formula & space group & theory & formation energy from the elements [eV per atom] \\
\hline
LaAcMo$_{2}$N$_{6}$ & Pc, No. 7 & r2SCAN+D4 & -1.16 \\